Task: estimate the r2SCAN+rVV10 result for the etch step (*O)3Si(CF3) + HF(g) → (*O)3SiF + CHF3(g) (HF replacing CF3) on (101)-oriented α-cristobalite SiO₂ with 4.9 single surface silanol groups per square nanometer (periodic slab with a lateral area of 1.63 nm²) (remark: this method missed its lab check on barriers).
Answer: intrinsic activation barrier (referenced to the adsorbed reactants) 2.38 eV, transition state energy E_TS referenced to the free reactants 1.71 eV and energy barrier for the back reaction from the adsorbed product complex 3.83 eV